compound, space group, method, remark, result
Cu1 O4 Sr1, P-1, r2SCAN meta-GGA, -, C24 -7.2 GPa; C25 0.3 GPa; C26 13.5 GPa; C34 -13.6 GPa; C35 7.7 GPa; C36 -14.8 GPa
NiRhF4, P-1, r2SCAN+U, -, C44 47.0 GPa; C55 70.0 GPa; C66 53.9 GPa; C14 -6.2 GPa; C15 -3.6 GPa; C16 6.8 GPa
C14H19NO5, P1, r2SCAN+rVV10, -, C45 -3.8 GPa; C46 -2.1 GPa; C56 2.4 GPa
CaLaIrCu, Amm2, r2SCAN meta-GGA, -, C44 29.9 GPa; C55 31.1 GPa; C66 29.3 GPa
Ca2 Ga2 Pd1, C2/m, r2SCAN meta-GGA, -, C46 5.3 GPa
In1 S3 Y1, Ama2, r2SCAN+rVV10, elastically unstable, C11 88.0 GPa; C12 15.7 GPa; C13 26.1 GPa; C22 21.8 GPa; C23 8.8 GPa; C33 79.5 GPa
Cr1 Li1 O8 W2, C2/c, r2SCAN+U, -, C46 -21.3 GPa
Zr4SbAsP2, P-6m2, r2SCAN meta-GGA, -, C11 197 GPa; C12 80.8 GPa; C13 93.4 GPa; C33 224 GPa; C44 117 GPa
Hf1 Mn8 Nb3, Cm, r2SCAN meta-GGA, -, C44 96.1 GPa; C55 93.2 GPa; C66 103 GPa; C15 0.7 GPa; C25 3.0 GPa; C35 3.2 GPa
C10H9AgF3N3O3S, P-1, r2SCAN+rVV10, -, C45 0.8 GPa; C46 1.1 GPa; C56 1.8 GPa
C7H8CuIN2O, P-1, r2SCAN+rVV10, -, C11 18.4 GPa; C12 11.6 GPa; C13 6.1 GPa; C22 27.2 GPa; C23 9.2 GPa; C33 21.6 GPa
Np1 P4 S12, I41/a, r2SCAN meta-GGA, -, C11 22.5 GPa; C12 15.4 GPa; C13 16.2 GPa; C33 90.8 GPa; C44 7.0 GPa; C66 2.2 GPa